* GaAl2P3 [P3m1], (11-20) surface, 5.8 Å film: HSE06@PBE electron affinity 4.85 eV
* ScGaN2 [R3m, No. 160], (11-20) surface plane, 5.0 Å slab: MACE-MPA-0 (machine-learned potential) surface energy 1.28 J/m²
* Ruddlesden–Popper TiLaKO4, (100) surface plane, 7.6 Å slab: PBEsol ionization potential 4.62 eV
* Sr3AsCl3 [Pm-3m, No. 221], neutral Cl vacancy, 28-atom supercell: PBEsol calculated widest gap near the Fermi level 0.820 eV, calculated gap between filled and empty levels 0.395 eV
* Na2PtAs2 [Cmcm]: PET-OMat-S (machine-learned potential) volume 22.9 Å³ per atom
* TiZrPb2O6 [P4mm, No. 99], In substituting for Pb (site 2 of 2), substituted fraction x = 1/8: MACE-MPA-0 (machine-learned potential) substitution energy 0.82 eV
* NbTi3N4 [R-3m, No. 166]: PET-OMat-S (machine-learned potential) (remark: without LO-TO splitting) highest zone-center phonon frequency 564 cm⁻¹
* Ga2TeSe [P3m1], sheet, 4 layers: PBE+D4 mean electron effective mass 0.13 electron masses
* SnTiGe2O8 [Cmmm, No. 65]: r2SCAN calculated widest gap near the Fermi level 2.249 eV, calculated gap between filled and empty levels 2.249 eV
* SnGe5 [P3m1, No. 156], neutral interstitial H, 24-atom supercell: PBE largest shift of a host atom 0.550 Å
* Co3TiHf2Ge2Si [Pm, No. 6]: MACE-MPA-0 (machine-learned potential) bulk modulus 174 GPa
* Mo2WTa2 [Cm, No. 8]: PET-OMat-S (machine-learned potential) bulk modulus 234 GPa
* Al2NP [R3m], (11-20) surface, 10.3 Å film: PBE+D3 electron affinity 4.11 eV
* In2PAs [R3m], (11-20) surface, 4.2 Å film: PBEsol electron affinity 3.64 eV
* As2Te3 [C2/m, No. 12], Ge substituting for As (next to 6 Te), substituted fraction x = 1/12: PET-MAD-S 1.6+D3(BJ) (machine-learned potential) substitution energy -0.12 eV
* Ta2O5 [Cmmm, No. 65], (110) surface plane, 11.0 Å slab: LDA electron affinity 4.41 eV [measured: Ta2O5 (phase not stated): electron affinity 3.2 eV]
* ReNaO4 [C2/c, No. 15]: r2SCAN calculated widest gap near the Fermi level 3.856 eV, calculated gap between filled and empty levels 3.856 eV
* NaLiSbNbO6 [R3, No. 146], Mo substituting for Sb, substituted fraction x = 1/4: PBE lattice constant a 5.375 Å, lattice constant c 13.80 Å, mean distance from the doped site to its 6 nearest neighbours 1.981 Å, change in volume per atom 0.254 %
* Sr3SeTe2 [P-6m2, No. 187], neutral Se vacancy, 24-atom simulation cell, with respect to the elemental phases: LDA (remark: doubtful: it includes the strain energy of another functional's geometry) formation energy 4.62 eV
* HfZrCN [R3m, No. 160], W substituting for Zr, W doping level: 14.3%: PBE density of states within about 0.4 eV of the Fermi level 0.244 states/eV per atom
* Hf2SSe2Te [Pm, No. 6], freestanding sheet, number of layers: 1: PBE+D3(BJ) cleavage energy 0.40 J/m²
* HgCdSSe [R3m, No. 160]: PBEsol lattice constant a 4.228 Å, lattice constant c 20.75 Å, density 6.576 g/cm³, mean distance to the nearest neighbour 2.570 Å, shortest distance between two atoms 2.547 Å
* InGaP2 [Cm]: r2SCAN formation energy -0.28 eV per atom
* rhombohedral AlBiO3, (11-20) surface plane, 8.1 Å slab: PBE electron affinity 2.40 eV